optB88-vdW run on Bi1 Ge2 Sb1 Te5 in R3m finished: formation energy per atom = -0.2 eV atom⁻¹
rSCAN run on Ga3AlP3As in P3m1 (remark: doubtful: it includes the strain energy of another functional's geometry) finished: formation energy per atom = -0.5 eV atom⁻¹
revPBE+D3(BJ) run on Cl6 Na1 Pb2 Rb1 in P4/mmm (remark: doubtful: it includes the strain energy of another functional's geometry) finished: formation energy per atom = -1.4 eV atom⁻¹
RPBE run on C1 Fe1 O2 Sr1 in P4/mmm finished: formation energy per atom = -0.7 eV atom⁻¹
PBE run on Mn1 Ni1 Te2 in R-3m (remark: doubtful: it includes the strain energy of another functional's geometry) finished: formation energy per atom = 0.0 eV atom⁻¹
rev-vdW-DF2 run on Ge2 Hg1 Sn1 Te5 in P3m1 finished: formation energy per atom = -0.1 eV atom⁻¹
MACE-MPA-0 (machine-learned potential) run on Hf2 N4 Si1 in Imma finished: formation energy per atom = -1.2 eV atom⁻¹
PBE run on La1 Na1 O6 Zr2 in I-42m finished: formation energy per atom = -3.2 eV atom⁻¹
PBE run on Mn1 Ti3 in Cmmm finished: formation energy per atom = 0.0 eV atom⁻¹
MACE-MPA-0 (machine-learned potential) run on Fe2 Se4 Zn1 in Fd-3m finished: formation energy per atom = -0.3 eV atom⁻¹
MACE-MPA-0+D3(BJ) (machine-learned potential) run on O6 Sn1 Sr2 Zr1 in P4/m finished: formation energy per atom = -3.0 eV atom⁻¹
PBEsol run on Ba2 La1 O6 Sb1 in R-3 finished: formation energy per atom = -2.7 eV atom⁻¹